compound; symmetry; case; functional; remark; density of states within about 0.2 eV of the Fermi level [states/eV per atom]
Ni3Sr2; Immm; -; HISS; -; 0.412
(001)-oriented InCu3Ag surface; P-1; thickness t = 12.1 Å; LDA; -; 0.373
Au2Sb; P63/mmc; (0001) surface, 12.8 Å film; r²SCAN; -; 0.432
(11-20)-oriented PtSrAs surface; P-6m2; thickness t = 8.5 Å; r2SCAN+SOC; -; 0.710
(010)-oriented Zn5Co2La surface; Immm; thickness t = 3.6 Å; HSE12s; doubtful; 0.511
cubic BiAuCa; -; -; r²SCAN; -; 0.101
Al7Ag3; -; (110) slab, roughly 12 Å in thickness, a {551} face of the cubic parent, outermost aluminum substituted with indium; GGA-PBEsol; -; 0.393
(10-11)-oriented CrV4 surface; R-3m; thickness t = 6.9 Å; HSEsol; -; 0.803